DFT results

HISS run on m-zirconia, Pb-on-Zr substitution, total spin moment of 0 μB in the 0 charge state and 1 μB in the -1 charge state (remark: one charge is never the lowest (negative U); the host also self-traps holes; such barriers missed their lab check, and real ones can be far lower) finished: classical barrier to hole trapping by the defect in charge state -1, from configuration-coordinate curves = 1.70 eV, Marcus-theory energy barrier to hole capture, initial charge -1 = 1.33 eV